1. scission of surface-bound CHCC into surface-bound CH and C2 on Ru(0001): optB88-vdW//rev-vdW-DF2 (remark: the same calculation in rev-vdW-DF2 missed its lab check) Ea from the adsorbed reactant 1.01 eV
2. a single Ni adatom on monolayer MoS2: r2SCAN+rVV10 (remark: this method missed its lab check on metal adatoms) adatom adsorption energy E_ads (gas-phase atom as zero, negative if bound) -3.271 eV
3. transition state for the gas-phase ligand-exchange reaction WCl6 + Al(C2H5)3 → W(C2H5)Cl5 + Al(C2H5)2Cl, singlet pathway: ωB97X-D3(BJ) r_W–Cl (breaking bond) 2.47 angstrom, bond order (Mayer) of the W–Cl bond undergoing cleavage 0.67, r_Al–C (breaking bond) 2.05 angstrom, bond order (Mayer) of the Al–C bond undergoing cleavage 0.71, distance between the W and C atoms of the bond being made 3.14 angstrom, forming-bond W-C Mayer BO 0.35
4. otherwise hydrogen-covered silicon (001)-(2×1) surface with SB steps in the nonrebonded configuration, reaction SiH3* + H* → SiH2* + H2(g) (elimination from an adsorbed fragment; the group's H leaves with the other site's H) at two neighbouring atoms of a step's edge (Si-SiH3 and Si-H), 4.73 nm² surface cell: HSE06-D3(BJ)//r2SCAN+rVV10 (remark: not checked against measurements) overall reaction energy to separated products, best site found 1.16 eV
5. β-silicon nitride [P6_3/m, #176], Zn-on-Si substitution: HSE06 (remark: the host's gap may be too narrow) E(0/-1) - E_VBM 0.70 eV, E_CBM - E(0/-1) 5.06 eV, E(-1/-2) - E_VBM 1.49 eV, E_CBM - E(-1/-2) 4.28 eV
6. cubic ruthenium aluminide [Pm-3m, #221], freestanding 1.05 nm (110) film, 5 atomic layers thick, top surface covered by an ordered chlorine overlayer at 7.9 atoms nm⁻²: r2SCAN (remark: magnetic here, unlike the bulk, perhaps spuriously) adsorbate height h_Cl measured from the film's topmost atom 1.72 angstrom, d_min(Cl_ads–Al) 2.40 angstrom, d_min(Cl_ads–Ru) 2.72 angstrom, shortest distance from adsorbed Cl to Cl 2.98 Å
7. alpha-quartz silica [P3_221, #154], pair made of a Zr-on-Si substitution and an O vacancy defect, charge -1, spin 1/2, about C1 symmetry, nucleus: O with 2 Si at 1.61 to 1.62 Å, 3.55 Å from the atom with the most spin: HSE06 local p-channel spin population (PAW-sphere projection) 0.003 electrons
8. 3C-SiC (F-43m) with Bi on 1.56% of the C sites (7.6×10²⁰ cm⁻³), periodic array of neutral dopants, at the undoped r2SCAN lattice, site symmetry -43m: r2SCAN (remark: not checked against measurements) average first-shell distance around bismuth 2.341 angstrom, Bi off-center displacement 0.00 angstrom, ⟨dNN⟩ of the replaced atom in the pure host 1.887 angstrom
9. gaseous GeH(GeH3), name: (germyl)hydridogermanium: PBE0-D3(BJ)//ωB97X-D3(BJ) VIE 8.67 eV
10. amorphous HfO2 surface with an OH density of 6.7 nm⁻², B2H6 adsorbed, 1.19 nm² supercell: r2SCAN+rVV10 (remark: not checked against measurements; one patch of a glass that a learned potential made) molecular adsorption energy (negative if bound) -0.57 eV
11. gas-phase dissociative ionization e⁻ + Si(vinyl)F3 → SiF3 + C2H3⁺ + 2 e⁻: PBE0-D3(BJ)//ωB97X-D3(BJ) (remark: not checked against measurements) thermochemical reaction threshold ΔE(0 K) 13.16 eV
12. rhombohedral CdMo6Se8 [R-3, #148], r2SCAN-relaxed structure: r2SCAN+SOC average carrier speed at the Fermi level 1.51 ×10⁵ m/s
13. β-gallium oxide, Li-on-Ga substitution, tetrahedral Ga position, defect charge -2, defect conc. 1E20/cm³, carrier–phonon scattering omitted: PBEsol (partly with r2SCAN force constants) + T-matrix and Boltzmann transport (remark: the same calculation in r2SCAN missed its lab check on dopants that give free carriers; the change in the bonds probably reaches beyond the atoms calculated) ⟨τph-def⁻¹⟩ at 1.5 THz (mass difference only) 0.33 ns⁻¹, ⟨τph-def⁻¹⟩ at 2 THz (mass difference only) 1.2 ns⁻¹, ⟨τph-def⁻¹⟩ at 3 THz (mass difference only) 5.6 ns⁻¹, ⟨τph-def⁻¹⟩ at 4 THz (mass difference only) 20 ns⁻¹, ⟨τph-def⁻¹⟩ at 6 THz (mass difference only) 49 ns⁻¹
14. cubic ruthenium monosilicide [Pm-3m, #221], C bound to the Si vacancy: r2SCAN+rVV10 on rescaled r2SCAN geometries (remark: not checked against measurements) log10 of the vacancy-to-host-atom ratio at which half of the carbon is trapped at 100 °C -13.0, log10 of the vacancy-to-host-atom ratio at which half of the carbon is trapped at 400 °C -7.5, log10 of the vacancy-to-host-atom ratio at which half of the carbon is trapped at 800 °C -5.0
15. gas-phase reaction IrCl3 + NH3 → IrCl2(NH2) + HCl: ωB97M(2)//PBE0-D3(BJ) (remark: not checked against measurements) enthalpy change of the reaction at 298 K -21.2 kJ mol⁻¹
16. InGaZnO4 (amorphous), Zn atom (bonded to 5 O; to 4 O without the defect; 2.71 Å from the defect) at interstitial H (charge +1; as a hydroxyl; nearest metals Zn at 2.2 Å, Zn at 2.4 Å, Zn at 2.7 Å, In at 2.7 Å and In at 2.9 Å): HSE06 on r2SCAN geometries (remark: such values missed their lab check; a learned potential made the glass) C_Q(⁶⁷Zn) -13.4 MHz
17. dissociative electron capture by gaseous RuH2(CO) to form the RuH2⁻ anion and neutral CO: r2SCAN-D4//ωB97X-D3(BJ) (remark: not checked against measurements) thermochemical reaction threshold ΔE(0 K) 1.98 eV
18. gas-phase electron-impact dissociative ionization e + RuOCl3 → RuOCl2⁺ + Cl + 2e: ωB97M-V//ωB97X-D3(BJ) (remark: not checked against measurements) thermochemical reaction threshold ΔE(0 K) 12.14 eV
19. HI adsorbate on the N/Ti-terminated TiN(100) facet: r2SCAN+rVV10//rev-vdW-DF2 (remark: the same calculation in rev-vdW-DF2 missed its lab check on binding energies) adsorption Gibbs free energy ΔG_ads(T, p) at T = 200 °C and p = 10 Pa, harmonic approximation 0.62 eV, adsorption Gibbs free energy ΔG_ads(T, p) at T = 300 °C and p = 10 Pa, harmonic approximation 0.83 eV, adsorption Gibbs free energy ΔG_ads(T, p) at T = 400 °C and p = 10 Pa, harmonic approximation 1.04 eV
20. reaction Co(iPr-dad)2* → Co(iPr-dad)* + iPr-dad* on Si-terminated CoSi2(111), iPr-dad: 1,4-diisopropyl-1,4-diazabutadiene: harmonic transition-state theory on RPBE//rev-vdW-DF2 (remark: DFT didn't follow the whole path; the reactant is unbound in this method, so this means little) log10 of the rate constant of the forward reaction in s⁻¹ at 200 °C 8.5, log10 of the rate constant of the forward reaction in s⁻¹ at 300 °C 9.4, log10 of the rate constant of the forward reaction in s⁻¹ at 400 °C 10.1
21. bromellite (beryllium oxide), Cr-on-Be substitution, defect charge -1, spin moment 5 μB, concentration 1·10²⁰ cm⁻³, RTA solution at T = 300 K, neglecting scattering by free electrons and holes: HSE06 (partly with r2SCAN force constants) + T-matrix and Boltzmann transport (remark: the same calculation in r2SCAN missed its lab check on dopants that give free carriers; the defect's scattering is probably a little low; leaves out scattering by the defect's spin or reorientation) ν at 50% cumulative κL 9.4 THz, MFP at the 50% point of the phonon thermal conductivity accumulation function 44 nm
22. an isolated pair of neutral Si and Fe atoms, lowest electronic state found, relative to the separate atoms: scalar-relativistic LDA (remark: not checked against measurements) E_int at R = 0.5 Å 729.5 eV, E_int at R = 0.6 Å 421.5 eV, E_int at R = 0.7 Å 255.8 eV, E_int at R = 0.8 Å 151.5 eV, E_int at R = 0.9 Å 88.08 eV, E_int at R = 1 Å 51.27 eV
23. Si27C18O45H54 supercell representing low-k OSG (SiCOH) with 2 terminal methyls per 3 Si, reaction Si-O + H2 → Si-H + H-O of one molecule with one Si-O bond, site selected as typical, Si–O distance 1.64 Å, first shell of 3 O and 1 C for the attacked Si and 2 Si for the leaving O, Si–O–Si = 138°: rev-vdW-DF2 on r2SCAN+rVV10 geometries (remark: the same calculation in r2SCAN+rVV10 missed its lab check on reaction energies; the glass is a bond-switching model) ΔrE relative to the infinitely separated molecule and glass, negative if exoergic 1.09 eV
24. M-phase (P21/c) HfO2 (001) film with 6 layers of metal ions and vacuum on both sides, 2×1 cell, bare, doped with 2 Gd for Hf and 1 O vacancy per 53 Å² cell, dopants in the outermost cation layer: PBEsol on r2SCAN+rVV10 geometries (remark: the same calculation in r2SCAN+rVV10 missed its lab check; includes a lasting rearrangement of the host; the doped film is only metastable with the dopants in the middle) segregation energy E_seg relative to the centre of the film (negative if favourable) -1.115 eV per Gd